{"formula": "gaseous BeCl2 in the saturated vapor over solid BeCl2", "case": "chain structure, space group Ibam, 2 formula units per primitive cell", "xc": "r2SCAN+rVV10//rev-vdW-DF2", "remark": "the same calculation in rev-vdW-DF2 missed its lab check on differences between like compounds; melting and decomposition are ignored", "mole fraction (at the temperature where the vapor pressure is 1 Torr)": 0.69}
{"formula": "amorphous ternary oxide containing indium and zinc in a mole ratio of 1 to 2", "case": "O atom (bonded to 1 In and 3 Zn; 3.37 Å from the defect) at an O vacancy (charge 0; the missing O was bonded to 4 In; nearest metals In at 1.7 Å, In at 1.8 Å, In at 2.5 Å, Zn at 2.9 Å and In at 2.9 Å)", "xc": "HSE06 on r2SCAN geometries", "remark": "such values missed their lab check; a learned potential made the glass; includes a lasting rearrangement of the glass", "quadrupole coupling C_Q of ¹⁷O [MHz]": 4.09}
{"formula": "α-cristobalite SiO₂(101) surface with a single-silanol density of 4.9 nm⁻²", "case": "reaction Sn-O-H* + Hf(NMe2)4 → Sn-O-Hf(NMe2)3* + HNMe2 (next cycle's ligand exchange; following O-H* + SnCl4 → O-SnCl3* + HCl and then O-SnCl3* + H2O → O-SnCl2(OH)* + HCl and then O-SnCl2(OH)* + H2O → O-SnCl(OH)2* + HCl and then O-SnCl(OH)2* + H2O → O-Sn(OH)3* + HCl; the grafted Sn is bonded to one O and one OH of the surface), surface supercell of 1.63 nm²", "xc": "r2SCAN+rVV10", "zero-point correction to the adsorption energy before reaction [eV]": 0.03}
{"formula": "single gas-phase pair of neutral Kr atoms", "case": "lowest state identified, spin-unrestricted SCF", "xc": "scalar-relativistic r2SCAN", "net number of unpaired spins (3.75 Å apart)": 0.00}
{"formula": "an isolated pair of neutral Cu and Tc atoms", "case": "lowest electronic state found, spin-unrestricted", "xc": "scalar-relativistic r2SCAN", "net number of unpaired spins (2.2 Å apart)": 6}
{"formula": "the second transition state in the aqueous cleavage of the Ge-O bond of GeF3-OSiH3 (a cluster model of SiGe's oxide) by water", "case": "3 further explicit waters, in pure water, associative path; at this point: Ge-O forms", "xc": "B3LYP-D4/C-PCM", "Ge-O distance (bond to the leaving group) [Å]": 1.766, "magnitude of the imaginary frequency [cm-1]": 62, "Ge-O distance (forming bond) [Å]": 3.078, "angle between the forming bond and the bond to the leaving group [degrees]": 179}
{"formula": "a-HfO₂ on a-SiO₂", "case": "Ti on Hf's site (charge -3; spin moment 1 μB; at the interface; nearest its centre are Ti at 0.0 Å, O at 2.0 Å and O at 2.0 Å) in a stack", "xc": "PBEsol on HSE06 geometries", "remark": "atoms' shifts narrowly missed their lab check; one small model of the interface; includes a wider rearrangement of the stack; atoms move off their sites", "initial-state O 1s binding-energy shift caused by the defect (one atom 2.0 Å from the defect's centre, the lower in value of 2 sorts there) [eV]": -0.50, "initial-state O 1s binding-energy shift caused by the defect (one atom 2.0 Å from the defect's centre, the higher in value of 2 sorts there) [eV]": -0.22, "initial-state O 1s binding-energy shift caused by the defect (one atom 2.1 Å from the defect's centre) [eV]": -0.21, "initial-state O 1s binding-energy shift caused by the defect (one atom 2.2 Å from the defect's centre) [eV]": -0.51, "initial-state O 1s binding-energy shift caused by the defect (one atom 2.3 Å from the defect's centre) [eV]": -0.81, "initial-state Si 2p binding-energy shift caused by the defect (one atom 2.7 Å from the defect's centre) [eV]": -1.20}
{"formula": "gas-phase reaction Si2H6 + NH3 → SiH3(NH2) + SiH4", "xc": "ωB97M(2)//PBE0-D3(BJ)", "remark": "not checked against measurements", "reaction enthalpy at 298 K [kJ/mol]": -48.7}
{"formula": "the reaction CH3C(C)CH3* → CH3C(C)CH2* + H* on Al-terminated Al3Ti(110)", "xc": "rev-vdW-DF2", "remark": "this method missed its lab check", "activation barrier from the adsorbed reactant [eV]": 1.18}
{"formula": "amorphous InGaZnO4 of low density (5.53 g/cm³)", "case": "In atom (bonded to 5 O at 2.09 to 2.15 Å), defect-free, quenched sample 3", "xc": "LAK on r2SCAN geometries", "remark": "such values missed their lab check, which had only other elements; a learned potential made the glass", "quadrupole coupling C_Q of ¹¹⁵In [MHz]": 341}
{"formula": "Σ33 (714)[11-2] symmetric tilt grain boundary in CsCl-type RhAl", "xc": "r²SCAN", "shortest Al-Al distance [Å]": 2.59, "shortest Al-Rh distance [Å]": 2.39, "shortest Rh-Rh distance [Å]": 2.59}
{"formula": "β-Ga2O3", "sg": "C2/m", "case": "F on O's site next to a vacancy of Ga, charge -1, spin 1/2, on the Ga site with 4 O at a mean 1.84 Å and the O site with 3 Ga at a mean 1.91 Å, about Cs symmetry, nucleus: Ga with 4 O at 1.83 to 1.87 Å, 3.23 Å from the atom with the most spin, mean of 2 alike", "xc": "HSE", "remark": "the isotropic part lacks core polarization", "principal ⁶⁹Ga hyperfine value (smallest in size) [MHz]": -2.14, "principal ⁶⁹Ga hyperfine value (middle in size) [MHz]": -3.28, "principal ⁶⁹Ga hyperfine value (largest in size) [MHz]": -3.52}
{"formula": "the gas-phase ligand exchange GeCl4 + Zn(C2H5)2 → GeCl3CH2CH3 + Zn(C2H5)Cl", "xc": "ωB97X-D3(BJ)", "activation entropy at 298 K and 1 bar (from separated reactants, singlet path) [J/(mol K)]": -181.0, "zero-point contribution to the activation enthalpy (from separated reactants, singlet path) [kJ/mol]": 3.5}
{"formula": "vapor-phase conversion of SiF₄ and AlCl₃ into SiClF₃ and AlCl₂F by exchange of ligands", "xc": "transition-state theory with Eckart tunneling on PBE0-D3(BJ)//ωB97X-D3(BJ)", "remark": "not checked against measurements", "log10 of the rate constant in cm³ molecule⁻¹ s⁻¹ (100 °C, high-pressure limit)": -17.7, "log10 of the rate constant in cm³ molecule⁻¹ s⁻¹ (200 °C, high-pressure limit)": -17.0, "log10 of the rate constant in cm³ molecule⁻¹ s⁻¹ (300 °C, high-pressure limit)": -16.5, "log10 of the rate constant in cm³ molecule⁻¹ s⁻¹ (400 °C, high-pressure limit)": -16.1}
{"formula": "gas-phase dissociative ionization e⁻ + butyrolactone → C4H5O2⁺ (SMILES O=C1[CH]CCO1) (rearranged) + H + 2 e⁻", "case": "parent molecule: γ-butyrolactone", "xc": "r2SCAN-D4//ωB97X-D3(BJ)", "thermochemical threshold energy at 0 K [eV]": 12.24}
{"formula": "first transition state in the aqueous cleavage of the Si-O bond of SiF3-OAs(OH)2 (a cluster model of arsenic-doped oxide) by water", "case": "3 further explicit waters, in pure water, associative path; at this point: Si-O forms", "xc": "B3LYP-D4/C-PCM", "Si-O distance (bond to the leaving group) [Å]": 1.600, "magnitude of the imaginary frequency [cm-1]": 160, "Si-O distance (forming bond) [Å]": 2.269, "angle between the forming bond and the bond to the leaving group [degrees]": 81}
{"formula": "gas-phase reaction AlEt2Cl → AlEtCl + Et", "xc": "a collision-limit estimate on r2SCAN-D4//PBE0-D3(BJ)", "remark": "not checked against measurements", "log10 of an upper bound on the high-pressure rate constant in s⁻¹ (200 °C)": -11.7, "log10 of an upper bound on the high-pressure rate constant in s⁻¹ (300 °C)": -6.1, "log10 of an upper bound on the high-pressure rate constant in s⁻¹ (400 °C)": -2.2}
{"formula": "the reaction SiF3N(CH3)2* → SiF2N(CH3)2* + F* on Si-terminated PtSi(011) (axes b < a < c)", "xc": "RPBE//rev-vdW-DF2", "energy of the transition state relative to the gas-phase reactant [eV]": 0.84}
{"formula": "zircon-type ZrSiO₄", "case": "zirconium-site vacancy, q = +1, S = 1/2, approximately C1 symmetry", "xc": "r2SCAN on HSE06 geometries", "remark": "the state is in doubt", "net spin on all the O atoms [electrons]": 1.02, "net spin on all the Si atoms [electrons]": -0.01, "net spin on all the Zr atoms [electrons]": -0.01}
{"formula": "gas-phase reaction Hf(CH3O)3Cp + Si(OH)(CH3)(OSiH3)2 → Hf(OSi(CH3)(OSiH3)2)(CH3O)2Cp + CH3OH", "case": "second reactant: a molecular model of a silanol beside a methyl; surface modeled: a low-k organosilicate", "xc": "ωB97M-V//ωB97X-D3(BJ)", "remark": "not checked against measurements; the saddle lies below the separated products", "activation enthalpy at 298 K (from separated reactants, singlet path) [kJ/mol]": -55.9}
{"formula": "amorphous 1:4:1 indium-gallium-zinc oxide", "case": "O atom (of those within 4 Å) whose 1s level changes most at an O vacancy (charge 0)", "xc": "LAK ΔSCF on r2SCAN geometries", "remark": "not checked against measurements; a learned potential made the glass; some sites include a lasting rearrangement of the glass", "core-level O 1s binding-energy shift (relative to its element's mean in the defect-free film, mean over 8 sites) [eV]": -0.23, "core-level O 1s binding-energy shift (relative to its element's mean in the defect-free film, lowest of 8 sites) [eV]": -1.18, "core-level O 1s binding-energy shift (relative to its element's mean in the defect-free film, highest of 8 sites) [eV]": 0.27, "scatter (1σ) of the core-level O 1s binding-energy shift (over 8 sites) [eV]": 0.46}
{"formula": "HCl on fluorinated bixbyite In₂O₃(111) (10.1 F/nm²)", "case": "coverage 0.56 × 10¹⁴ cm⁻², molecular state", "xc": "r2SCAN+rVV10", "remark": "one of several forms of this termination; at best metastable, as a reacted form is lower in r2SCAN+rVV10", "shortest hydrogen bond (Cl-H···F, from the adsorbate's H to the acceptor) [Å]": 1.92, "largest change in Cl-H bond length on adsorption [Å]": 0.019}
{"formula": "reaction Rh(acac)3(g) + 5/2 SiH2Cl2(g) → RhSi(s) + 3 CH3CCH(g) + 3/2 SiCl2(g) + 3 CH2CO(g) + 2 HCl(g) + 3 H2O(g)", "case": "acac: acetylacetonate", "xc": "RPBE//rev-vdW-DF2", "remark": "this method missed its lab check, putting depositions too far uphill", "electronic reaction energy [eV]": 8.95, "reaction free energy with each gas at 1 bar (200 °C) [eV]": 1.17, "reaction free energy with each gas at 1 bar (300 °C) [eV]": -0.32, "reaction free energy with each gas at 1 bar (400 °C) [eV]": -1.79}
{"formula": "gaseous Se(NEtMe)(OH)", "case": "name: (ethylmethylamido)(hydroxo)selenium", "xc": "ωB97X-D3(BJ)", "Se-N distance [Å]": 1.784, "Se-O distance [Å]": 1.819, "N-Se-O angle [degrees]": 105}
{"formula": "hexagonal TaN", "sg": "P-6m2", "case": "Oᵢ diffusion, in the (001) plane, where transport is slowest", "xc": "r2SCAN+rVV10 + harmonic transition-state theory on rescaled r2SCAN geometries and vibrations", "remark": "not checked against measurements; a lower path may have been missed; most of the impurity would be trapped at vacancies, so a measured diffusivity would be lower", "log10 of the diffusivity in m²/s (100 °C)": -73.1, "log10 of the diffusivity in m²/s (400 °C)": -43.0, "log10 of the diffusivity in m²/s (800 °C)": -29.1, "activation energy of diffusion (Arrhenius slope at 400 °C) [eV]": 5.01, "log10 of the diffusion prefactor D0 in m²/s (400 °C)": -5.6}
{"formula": "[Fe(H₂O)₆]³⁺ + C₂H₇NO ⇌ [Fe(C₂H₇NO)(H₂O)₅]³⁺ + H₂O in water", "case": "ligand, in any protonation state: ethanolamine", "xc": "r2SCAN-D4/SMD//B3LYP-D4 with no outer waters", "remark": "the same calculation in ωB97M-V/SMD missed its lab check; the method's mean absolute error on like measurements is 8.8 log units", "log10 of the binding constant at 25 °C": 16.3}
{"formula": "gas-phase reaction SbBr₃⁻ → SbBr₂⁻ + Br", "xc": "ωB97M-V//ωB97X-D3(BJ)", "remark": "not checked against measurements; a ground state's spin is unsure", "dissociation energy at 0 K [eV]": 2.73}
{"formula": "Si", "case": "interstitial carbon neighboring gallium at a substitutional site, charge 0, spin 1/2, about C2v symmetry, nucleus: Si with 1 C at 1.82 Å and 3 Si at 2.33 to 2.46 Å, 1.82 Å from the atom with the most spin, mean of 2 alike", "xc": "HSE", "remark": "the isotropic part lacks core polarization", "principal ²⁹Si hyperfine value (smallest in size) [MHz]": 31.9, "principal ²⁹Si hyperfine value (middle in size) [MHz]": 33.3, "principal ²⁹Si hyperfine value (largest in size) [MHz]": 34.3}
{"formula": "gas-phase dissociative ionization e⁻ + Pt(CO)2(NCMe) → Pt(CO)(NCMe) + CO⁺ + 2 e⁻", "case": "NCMe: acetonitrile", "xc": "PBE0-D3(BJ)//ωB97X-D3(BJ)", "remark": "not checked against measurements", "thermochemical threshold energy at 0 K [eV]": 14.76}
{"formula": "Ru(0001) surface with a 1/4 ML p(2×2) oxygen adlayer in hcp hollow sites", "case": "B atom (bonded to 4 H and B) of intact adsorbed B2H6, 0.99 nm⁻² coverage", "xc": "PBEsol ΔSCF on r2SCAN+rVV10 geometries", "remark": "its lab check passed, but had no case like this; at best metastable, as a reacted form is lower", "core-level B 1s binding energy (from the Fermi level, calibrated to one measured line) [eV]": 189.30}
{"formula": "the reactant complex of the gas-phase abstraction Ni(acac)2 + Cl → Ni(CH3C(O)CHC(CH2)O)(acac) + HCl", "case": "quartet; acac: acetylacetonate", "xc": "ωB97M-V//ωB97X-D3(BJ) (ωB97X-V for some structures)", "remark": "not checked against measurements; a ground state's spin is unsure", "enthalpy at 298 K relative to the separated reactants [kJ/mol]": -116.2}
{"formula": "P21/c HfO₂ with 3.12% of the cations replaced by Ba, charge-balanced by O vacancies at 1.56% site concentration", "case": "polar-phase (111) in-plane lattice, ε∥ = -1%, this phase in its lowest-energy epitaxial orientation, single quasirandom Hf₃₁BaO₆₃ supercell", "xc": "r2SCAN+rVV10", "mean Born effective charge of Ba [e]": 2.90, "mean Born effective charge of Hf [e]": 5.16, "mean Born effective charge of O [e]": -2.58}